First-principles data

Formula, System, Method, Remark, Result
elementary step MoO2Cl2* + H* → MoO2Cl* + HCl* on Mo(111), -, harmonic transition-state theory on optB88-vdW//rev-vdW-DF2, "the same calculation in rev-vdW-DF2 missed its lab check on barriers; probably too high; only an estimate, as no saddle converged; a reactant or product has no intact minimum", "log₁₀(k_1/s⁻¹), forward step, per site with θ = 1 for each adsorbed reactant, T = 200 °C -13.0; log₁₀(k_1/s⁻¹), forward step, per site with θ = 1 for each adsorbed reactant, T = 300 °C -8.0; log₁₀(k_1/s⁻¹), forward step, per site with θ = 1 for each adsorbed reactant, T = 400 °C -4.5"
reaction Ru(cymene)(chd)* → Ru(chd)* + cymene* on Ru(0001) precovered with 10.1 H per nm², "1.59 nm² cell, chd: 1,3-cyclohexadiene, cymene: p-cymene", harmonic transition-state theory on rev-vdW-DF2, "this method missed its lab check on clean surfaces' barriers; the search may have missed a lower arrangement of the layer; the path may rise further; only an estimate, as no saddle converged; may be too fast, as any rise to the separated fragments isn't counted", log10 of the forward rate constant in s⁻¹ at 200 °C 3.3; log10 of the forward rate constant in s⁻¹ at 300 °C 5.0; log10 of the forward rate constant in s⁻¹ at 400 °C 6.2
elementary step Ir(CH2CHCH2)(CO)3* + O* → Ir(CH2CHCH)(CO)3* + OH* on Ir(211), -, harmonic transition-state theory on rev-vdW-DF2, "this method missed its lab check on barriers; the barrier may be far too high, as the path may not begin at the reactant's lowest pose; further bonds break past the saddle", "log₁₀(k_1/s⁻¹), forward step, per site with θ = 1 for each adsorbed reactant, T = 200 °C -5.9; log₁₀(k_1/s⁻¹), forward step, per site with θ = 1 for each adsorbed reactant, T = 300 °C -2.6; log₁₀(k_1/s⁻¹), forward step, per site with θ = 1 for each adsorbed reactant, T = 400 °C -0.2; 300 °C reverse rate constant per site at unit coverages, log10(k/s⁻¹) -9.0"
H-transfer step H2O2(ad) + hfac(ad) → OOH(ad) + hfacH(ad) on the (111) facet of Rh, "Hhfac: hexafluoroacetylacetone (enol), hfac: hexafluoroacetylacetonate", harmonic transition-state theory on RPBE//rev-vdW-DF2, a lower minimum lies just before the saddle, "log₁₀(k_1/s⁻¹), forward step, per site with θ = 1 for each adsorbed reactant, T = 200 °C 8.0; log₁₀(k_1/s⁻¹), forward step, per site with θ = 1 for each adsorbed reactant, T = 300 °C 8.6; log₁₀(k_1/s⁻¹), forward step, per site with θ = 1 for each adsorbed reactant, T = 400 °C 9.0"